Compound	Symmetry	Functional	Least direct gap by evGW0 [eV]
ordered Sr0.2Ca0.8O	I4/m	evGW0 from r2SCAN	6.70